When a (11-20)-oriented surface of F₆RaW [R-3m] (11.4 Å thick) is calculated with r2SCAN+SOC, the ionization potential is 3.62 eV. When a (010)-oriented surface of BiCa₂MgSb [Cmc2₁] (8.7 Å thick) is calculated with TASK, the ionization potential is 3.09 eV.